Computed values

We ran r²SCAN on a (0001)-oriented surface of WGe2 (tungsten digermanide) [P6222, No. 180] and found that its work function is 4.35 eV.

We ran r²SCAN+rVV10 on MoNb5 [C2/m, No. 12] and found that its computed band gap is 0.00 eV.

When Fe65Si63 [Pm-3m] (no spin) is calculated with r²SCAN, the volume is 10.1 Å³/atom.

When a MnGe2Se4(101) slab [P21/m, No. 11] is calculated with r²SCAN+rVV10, the surface energy is 0.30 J/m2.